Calculated properties

formula  space group  case  theory  result
SiSSe  P3m1  -  MACE-MPA-0+D3(BJ) (machine-learned potential)  elastic constant C44 5.57 GPa; Poisson's ratio (Hill average) 0.303
LaTa3O9  C2/m  +2% uniaxial strain along [010], other dimensions held  GGA-PBEsol  mean distance to the nearest neighbour 2.013 Å; shortest distance from O to its first shell of neighbours 1.904 Å; longest distance from O to its first shell of neighbours 2.078 Å